Computed values

At the DFT (r2SCAN) level, tetragonal TlSbO2 (I-4, no. 82) shows a volume per atom of 20 Å³ per atom. According to r²SCAN, harmonic, rhombohedral HfTiN2 (R-3m, no. 166) has a highest r2SCAN phonon frequency of 562 cm⁻¹, a minimum r2SCAN phonon frequency at cell-doubling zone-boundary points (negative if imaginary) of 93 cm⁻¹, a r2SCAN first phonon gap ω_top/ω_bottom (no gap = 1) of 1.7 and a r2SCAN harmonic volumetric specific heat at 298 K of 3.01 MJ/(m³·K). According to DFT (r2SCAN), a (100)-oriented spinel MgCr2O4 surface has a surface energy γ of 1.6 J/m2. According to DFT (r2SCAN), Ga2AlP3 (P3m1) has a formation energy per atom of -0.6 eV atom⁻¹.